According to r²SCAN+rVV10, CsTlPaBr6 (P-31c) has an average volume per atom of 40 Å3/atom.

At the r2SCAN level, orthorhombic Ag$_{4}$Nd$_{3}$Sn$_{4}$ (Immm, No. 71) shows a Nd 5d PDOS per atom integrated over occupied states of 2.2, a barycentre of the filled part of the Nd 5d band referenced to the Fermi energy of -2.05 eV, an Ag 4d PDOS per atom integrated over occupied states of 9.8, a barycentre of the filled part of the Ag 4d band referenced to the Fermi energy of -5.12 eV, a Sn 5s PDOS per atom integrated over occupied states of 1.4 and a barycentre of the filled part of the Sn 5s band referenced to the Fermi energy of -7.63 eV.

At the r2SCAN level, cubic InSbTa$_{6}$ (Pm$\bar{3}$, No. 200) shows a distance between nearest tantalum atoms of 2.63 Å, a Ta–Sb nearest-neighbor distance of 2.95 Å and a Ta–In nearest-neighbor distance of 2.96 Å.

According to r2SCAN, hexagonal B$_{3}$Ir$_{7}$Sn$_{4}$ (P6$_{3}$/m, No. 176) has an ε$_{1}$ at 633 nm of 5.5 and an imaginary dielectric function ε$_{2}$(633 nm) of 14.